First-principles data

Cs2PbSnBr6 (space group Fm-3m, no. 225), -0.8% uniaxial strain along [001] by r2SCAN -> hole conductivity effective mass (directional harmonic mean) 0.115 m_0, energy difference ΔE with respect to the unstrained lattice 0.466 meV/atom, axial stress under uniaxial loading (tensile positive) -0.409 GPa
Sr2TiSnO6 (space group I4/m, no. 87), +3% uniaxial strain along [001] by rev-vdW-DF2 -> m_e* 0.53 m_0
PbBi2Te4, two-dimensional (2D) nanosheet by PBEsol -> E_f -0.24 eV/atom
GeSiN2O (space group Cm) by PBE -> atomic volume 13.1 A^3/atom
Ta2Fe3Ga (space group P6_3/mmc, no. 194) by WC -> near-Fermi-level density of states (DOS, window half-width ≈ 0.4 eV) 0.855 states/eV per atom, spin polarisation of the electronic states near the Fermi level 12.97 %, maximum spin magnetic moment on a single atom 1.574 μB
AuBr (aurous bromide), two-dimensional (2D) nanosheet, +6% uniaxial strain in its plane, at right angles to a shortest lattice vector, other dimensions held by HSEsol -> computed bandgap energy 3.15 eV
FeRhPdAl (space group Pmmm, no. 47) by PBE (remark: not the ground state) -> near-Fermi-level density of states (DOS, window half-width ≈ 0.2 eV) 0.790 states/eV per atom, avg. Fermi velocity v_F 3.030 10⁵ m/s, spin polarisation of the electronic states near the Fermi level -54.85 %, maximum spin magnetic moment on a single atom 2.945 μB
InGaAl2P4 (space group Pm, no. 6) by r2SCAN -> m_e* 0.28 m_0
PbPt2S2Te (space group P-4m2, no. 115) by PET-OMAD-S (machine-learned potential) -> K_0 52 GPa
SnSe (space group Cmcm), -0.5% uniaxial strain along [100] by rVV10 -> longest center-to-vertex distance in the Se coordination polyhedron 3.067 Å, strain averaged over the two transverse directions 0.127 %
FePt3Ni2 (space group P2/m, no. 10), -0.8% biaxial strain in the (001) plane by PBEsol -> lattice parameter a 7.670 Å, b 2.657 Å, c-axis length 8.093 Å, density 16.27 g/cm3, average distance from each atom to its closest neighbor 2.598 Å, smallest first-neighbour distance of platinum 2.583 Å
GaB5N4As2 (space group P3m1), at 4 GPa by GFN1-xTB (tight binding) -> computed bandgap energy 0.00 eV
CdSiBi2 (space group P-4m2, no. 115) by PET-MAD-S 1.6 (machine-learned potential) -> E_f 0.31 eV/atom
Nb3TiO8 (space group Cmmm, no. 65), -1.5% uniaxial strain along [010] by LDA -> near-Fermi-level density of states (DOS, window half-width ≈ 0.4 eV) 0.549 states/eV per atom
GeSiO4 (space group C2, no. 5), -1.5% uniaxial strain along [001] by PBEsol (remark: doubtful) -> hole conductivity effective mass (directional harmonic mean) 4.308 m_0
Ti5Nb5Ge6 (space group Amm2), +3.6% uniaxial strain along [100], other dimensions held by PBE -> near-Fermi-level density of states (DOS, window half-width ≈ 0.4 eV) 0.750 states/eV per atom
Ga3InO6 (space group Cm, no. 8), at 4 GPa by PBE -> lattice parameter a 11.36 Å, b 3.129 Å, c-axis length 6.552 Å, density 6.226 g/cm3, average distance from each atom to its closest neighbor 1.922 Å, avg. NN distance at the In site (4 neighbors) 2.088 Å
SnGeSi (space group C2/m), +0.5% biaxial strain in the (001) plane by GFN1-xTB (tight binding) -> energy difference ΔE with respect to the unstrained lattice 0.337 meV/atom, average in-plane normal stress (+ tensile, − compressive) 0.468 GPa
AsGa4AlN6 (space group P3m1, no. 156) by r2SCAN (remark: doubtful: the gap is so narrow that the bands may be inverted) -> hole conductivity effective mass (directional harmonic mean) 2.849 m_0
In2Se (diindium selenide) (space group I4/mmm, no. 139), on the lattice of Ag2Se by PBE+D3(BJ) (remark: without LO-TO splitting) -> highest optical phonon frequency at Γ 193 1/cm
Ta3W3N4 (space group P4mm) by PBEsol -> atomic volume 11.5 A^3/atom
HgBe3S3Se (space group P3m1, no. 156) by PBE -> K_0 72 GPa
Sc2InAl2N5 (space group R-3m), -1% uniaxial strain along [0001] by PBEsol -> lattice parameter a 3.095 Å, c-axis length 37.18 Å, density 5.310 g/cm3, average distance from each atom to its closest neighbor 2.153 Å, smallest first-neighbour distance of scandium 2.184 Å, longest center-to-vertex distance in the Sc coordination polyhedron 2.208 Å
Pb2GaSbO6 (space group P4/mmm) by r2SCAN -> computed smallest direct gap 1.481 eV